DFT results

## initially adsorbate-free CoSi2(111) with an outermost Si-Co-Si trilayer, bearing 8.2 adsorbed S atoms per nm², reaction 1/2 S2(g) → S(surface), 1.10 nm² cell
r2SCAN+rVV10 results
remark: not checked against measurements; a rebuilt layer, which a real surface needn't reach
mean reaction energy between zero coverage and this coverage: -2.13 eV
mean reaction energy between 3.6 nm⁻² and this coverage: -2.15 eV

## calcium difluoride in Fm-3m, complex formed by the F vacancy and a La dopant on a Ca site, in its lowest form at each charge
HSE06 results
remark: not checked against measurements
ΔEf (q = 0) at a hydrostatic volume change ΔV/V0 = -1.5%: 106 meV
ΔEf (q = 0) at a hydrostatic volume change ΔV/V0 = +1.5%: -104 meV
formation energy relative to the unstrained crystal at -2% biaxial strain in the (001) plane, most stable orientation, defect charge 0: 203 meV
formation energy relative to the unstrained crystal at +2% biaxial strain in the (001) plane, most stable orientation, defect charge 0: -209 meV
change in defect formation energy at -1% strain under uniaxial stress along [110] for charge state 0, most favorable orientation: 24 meV
change in defect formation energy at +1% strain under uniaxial stress along [110] for charge state 0, most favorable orientation: -30 meV

## m-hafnium(IV) oxide, complex formed by the O self-interstitial and a Sn dopant on a Hf site, charge -1, spin 1/2, about C1 symmetry, nucleus: Hf with 7 O at 2.04 to 2.25 Å, 3.19 Å from the atom with the most spin
PBEsol on HSE06 geometries results
remark: this charge is never the stable one; the isotropic part lacks core polarization
isotropic hyperfine coupling constant of ¹⁷⁷Hf: -9.49 MHz
¹⁷⁷Hf anisotropic hyperfine parameter b (A∥ = a + 2b): -0.32 MHz

## Si(111) covered by 1 ML F (one per top Si atom), etch step (*Si)3SiF + NF3(g) → (*Si)2SiF2 + *Si(NF2) (NF3 breaking the Si-Si back bond), 1.15 nm² cell
RPBE//r2SCAN+rVV10 results
remark: not checked against measurements
initial-state adsorption energy E_ads (negative values indicate binding): 0.18 eV
reaction energy ΔE = E(product) − E(separated reactants), most favorable site found: 0.08 eV

## gaseous InCl2(hfac), name: dichloro(hexafluoroacetylacetonato)indium
ωB97M-V//ωB97X-D3(BJ) results
C 2p AO contribution to the excess-electron MO (optimized anion): 64 %
O 2p AO contribution to the excess-electron MO (optimized anion): 27 %
F 2p AO contribution to the excess-electron MO (optimized anion): 4 %
root-mean-square (RMS) radius of the orbital occupied by the extra electron in the geometry-optimized anion: 1.9 Å

## α-cristobalite SiO2(101) with 4.9 single silanols per nm², after adding 2.5 HF per nm², one impact of a neutral 50 eV Ar atom, incident along the normal, on a line that passes 1.30 Å from O 1.1 Å below the top and 0.26 Å from Si 2.1 Å below the top, slab at 0 K, depths below the host's highest atom, negative above it
r2SCAN molecular dynamics results
remark: one trajectory, not a mean
depth of the projectile at t = 26.2 fs: 0.32 Å
depth of the projectile at t = 32.1 fs: 0.93 Å
depth of the projectile at t = 50.3 fs: 0.94 Å
depth of the projectile at t = 128.3 fs: -0.39 Å
depth of the projectile at t = 208.8 fs: -1.85 Å
depth of the projectile at t = 262.2 fs: -2.85 Å

## InGaZnO4 (amorphous, surface OH: 6.9 nm⁻²), band of the Mo-O stretch of O bonded to Ga and Mo (mixed with the Ga-O stretch of O bonded to Ga and Mo; one mode per cell) at the reacting site after the step O-H* + MoO2Cl2 → O-MoO2Cl* + HCl, 1.2 nm² cell
r2SCAN+rVV10 results
remark: one small patch, and a learned potential made the glass; the product may have lower forms
average bond length for the stretching mode: 1.830 Å
Cartesian spring constant between the bonded atoms along the internuclear axis: 25.1 eV/Å²
share of the assigned vibration in the band: 38 %

## hydroxylated α-Al2O3(0001), with 15.3 bridging OH per nm², reaction O-H* + AlMeCl2 → O-AlCl2* + CH4 (first ligand exchange), 1.37 nm² cell
transition-state theory on r2SCAN+rVV10 results
remark: this method missed its lab check on barriers
log_10 k(100 °C) for barrier crossing by the adsorbed reactant (k in s⁻¹): 4.4
log_10 k(200 °C) for barrier crossing by the adsorbed reactant (k in s⁻¹): 6.4
log_10 k(300 °C) for barrier crossing by the adsorbed reactant (k in s⁻¹): 7.6
log_10 k(400 °C) for barrier crossing by the adsorbed reactant (k in s⁻¹): 8.5

## wurtzite GaN with Be on 4.17% of the cation sites and Zr on 4.17% of the cation sites, stress-free, one quasi-random Ga44Be2Zr2N48 cell, lowest unconstrained path found for polarization reversal in 48 formula units
r2SCAN+rVV10 results
remark: not checked against measurements
polarization reversal barrier: 113.4 meV per formula unit

## zinc-blende ZnSe in F-43m, P on Zn's site, charge +1
PBEsol results
remark: from a small supercell, whose images affect the defect strongly
P-Se bond length (4 nearest Se atoms): 2.52 Å
P–Se bond-stretching force constant (4 nearest Se neighbours): 2.5 eV/Å²

## bare TiN (100) substrate, Si atom (in CH3Cl2Si; bonded to C and 2 Cl, and to Ti of the surface) of reacted SiMeCl3 (split into CH3Cl2Si (on Ti) and Cl (on Ti)), coverage 0.86 per nm²
RPBE ΔSCF on r2SCAN+rVV10 geometries results
remark: not checked against measurements; other products may be lower
core-level Si 2p3/2 binding-energy shift (relative to Si bonded to C and 3 Cl in gaseous SiMeCl3, after adding the adsorbate-free surface's work function): -5.17 eV

## six-coordinate site of α-AlF3(01-12), reaction Al(CH3)* + F* + Al(CH3)3(g) → Al(CH3)2* + AlF(CH3)2(g) at a top Al atom (originally bonded to 6 F), 1.92 nm² cell
ωB97M-V//r2SCAN+rVV10 results
remark: not checked against measurements
ΔE of ligand uptake: 0.98 eV

## amorphous In-Ga-Zn-O (In:Ga:Zn = 3:1:1), In atom (with a share of the trapped electrons; neighbours O at 2.15, 2.17, 2.23, 2.32 and 2.33 Å; nearest metal Ga at 3.03 Å; 1.99 Å from the defect) at an O vacancy with one H 2.2 Å away (charge -1; as H on metal; the missing O was bonded to 4 In; the metals nearest to the vacant site are In at 1.8 Å, In at 2.0 Å, In at 2.4 Å, In at 2.6 Å and In at 3.7 Å)
HSE06 ΔSCF on r2SCAN geometries results
remark: not checked against measurements; a learned potential made the glass; it may ionize in a larger cell; metals trap two of the electrons, and in HSE06 such forms are almost never as stable as charge +1; without the cell's charged background, about 0.2 eV higher per unit of positive charge
ΔEB(In 3d) with respect to the pristine-film In average: -0.27 eV

## trigonal yttrium oxide fluoride, K dopant on an Y site
r2SCAN results
Bader charge of the K atom in charge state +2: 0.86 e
Bader charge of the K atom in charge state +1: 0.84 e
Bader charge of the K atom in charge state -1: 0.84 e
Bader charge of the K atom in charge state -2: 0.83 e

## Al3V in I4/mmm, interstitial N next to a vacancy of Al, vacancy on the 2b Al site, D022 structure
r2SCAN + defect scattering theory results
remark: not checked against measurements; only the initial slope, as a whole at.% may add far less; may not be converged with the cell's size
direction-averaged residual resistivity per atomic percent in the dilute limit: 71.5 μΩ cm per at.%
a-axis residual resistivity per atomic percent in the dilute limit: 77.8 μΩ cm per at.%
residual resistivity increase per at.% of defects along [001], dilute limit: 59.1 μΩ cm per at.%

## cubic yttrium sesquioxide, complex formed by a Ge dopant on an Y site and a F dopant on an O site, charge -1, spin 1/2, on the Y site with 6 O at a mean 2.28 Å, about C1 symmetry, nucleus: Ge with 2 O at 1.89 to 1.92 Å, part of the defect and with the most spin
HSE06 results
remark: the isotropic part lacks core polarization
⁷³Ge isotropic HF parameter a: -57.5 MHz
⁷³Ge dipolar hyperfine constant T (A∥ = a_iso + 2T): -28.8 MHz